First-principles data

[rev-vdW-DF2] pristine (110) facet of W, ordered monolayer of the thiol C7H8S (R-SH → RS* + ½ H2, R = benzyl), 3.54 molecules per nm², 1 per cell (remark: this kind of calculation missed its lab check; such tilts were far too large): tilt of the tails from the surface normal = 62 degrees
[rev-vdW-DF2] hydroxylated α-Al₂O₃(0001) (15.3 bridging OH/nm²), ordered monolayer of the silanetriol C11H26O3Si (O-H* + R-Si(OH)3 → O-Si(OH)2R* + H2O, R = undecyl), 5.11 molecules per nm², 1 per cell (remark: this kind of calculation missed its lab check; such tilts were far too large; the silanes aren't cross-linked): tilt of the tails from the surface normal = 10 degrees
[rev-vdW-DF2] clean (1̄11) surface of monoclinic HfO₂, ordered monolayer of the phosphonic acid C10H6F17O3P (R-PO(OH)2 → RPO3H* + H*, R = 1H,1H,2H,2H-perfluorodecyl, H* on a surface anion), 2.29 molecules per nm², 1 per cell (remark: this kind of calculation missed its lab check; such tilts were far too large; protons moved, so the layer isn't quite the equation's product): tilt of the tails from the surface normal = 56 degrees
[rev-vdW-DF2] bare anatase TiO2(101), ordered monolayer of the thiol C11H24OS (R-SH → RS* + H*, R = 11-hydroxyundecyl, H* on a surface anion), 2.58 molecules per nm², 1 per cell (remark: this kind of calculation missed its lab check; such tilts were far too large; protons moved, so the layer isn't quite the equation's product): tilt of the tails from the surface normal = 63 degrees
[rev-vdW-DF2] bare Mo(110), ordered monolayer of the phosphonic acid C8H19O3P (R-PO(OH)2 → RPO3H* + ½ H2, R = octyl), 4.77 molecules per nm², 1 per cell (remark: this kind of calculation missed its lab check; such tilts were far too large): tilt of the tails from the surface normal = 35 degrees
[rev-vdW-DF2] pristine (111) facet of Cu, ordered monolayer of the carboxylic acid C12H22O2 (R-COOH → RCOO* + ½ H2, R = undec-10-enyl), 4.55 molecules per nm², 1 per cell (remark: this kind of calculation missed its lab check; such tilts were far too large): tilt of the tails from the surface normal = 36 degrees